CaY2S4 (No. 119); r2SCAN+rVV10; rigidity modulus 41 GPa; Young's modulus (Y) 102 GPa
NaLi2MnAl3O7 (No. 160); r2SCAN+U; rigidity modulus 91 GPa; Young's modulus (Y) 225 GPa
Zr2N2Te (No. 164); r2SCAN+rVV10; rigidity modulus 74 GPa; Young's modulus (Y) 190 GPa
bismuth diselenide (BiSe2) (No. 12); r2SCAN+rVV10; rigidity modulus 8 GPa; Young's modulus (Y) 22 GPa
tricobalt carbide (Co3C) (No. 62); r2SCAN; rigidity modulus 72 GPa; Young's modulus (Y) 198 GPa
SiS2 (P21/c); r2SCAN+rVV10; rigidity modulus 11 GPa; Young's modulus (Y) 28 GPa
lithium aluminium hydride (LiAlH4) (No. 60); r2SCAN; rigidity modulus 35 GPa; Young's modulus (Y) 82 GPa
Mn2Rh2C (No. 123); r2SCAN; rigidity modulus 92 GPa; Young's modulus (Y) 238 GPa
Ba2ZrMoO6 (No. 139); r2SCAN+U; rigidity modulus 89 GPa; Young's modulus (Y) 226 GPa
CoPd5Si3 (No. 38); r2SCAN; rigidity modulus 52 GPa; Young's modulus (Y) 142 GPa
MnVO2 (No. 166); r2SCAN+U; rigidity modulus 73 GPa; Young's modulus (Y) 193 GPa
Th2COTe (No. 119); r2SCAN+rVV10; rigidity modulus 39 GPa; Young's modulus (Y) 100 GPa
Mn3Pd2 (No. 71); r2SCAN; rigidity modulus 62 GPa; Young's modulus (Y) 160 GPa
Ti5Co6Ni2Cu2In5 (I-4m2); PBEsol; rigidity modulus 58 GPa; Young's modulus (Y) 156 GPa
FeIn2GaO6 (No. 51); r2SCAN+U+rVV10; rigidity modulus 79 GPa; Young's modulus (Y) 208 GPa
NiSO3·5H2O (P1); r2SCAN+rVV10; rigidity modulus 20 GPa
MnCo4Ir2B5 (P-3m1); r2SCAN; rigidity modulus 98 GPa; Young's modulus (Y) 260 GPa
calcium pyroantimonate (Ca2Sb2O7) (No. 152); r2SCAN; rigidity modulus 93 GPa; Young's modulus (Y) 233 GPa
YMnAsTe (No. 59); r2SCAN+rVV10; rigidity modulus 35 GPa; Young's modulus (Y) 89 GPa
KFe3Mo2O11 (No. 150); r2SCAN+U; rigidity modulus 16 GPa; Young's modulus (Y) 42 GPa
Na2BeB2O5 (No. 4); r2SCAN; rigidity modulus 45 GPa; Young's modulus (Y) 119 GPa
Mn4Hg (No. 87); r2SCAN; rigidity modulus 43 GPa; Young's modulus (Y) 109 GPa
Na2CoN (No. 164); r2SCAN; rigidity modulus 28 GPa; Young's modulus (Y) 72 GPa
Cd4NiO5 (No. 166); r2SCAN+U; rigidity modulus 59 GPa; Young's modulus (Y) 157 GPa